Simulation summary

| crystal | space group | case | method | work function φ [eV] |
|---|---|---|---|---|
| (111)-oriented cubic Ta3Al2C surface | P4132 | outermost layer Al, subsurface Ta3C | DFT (r2SCAN) | 4.09 |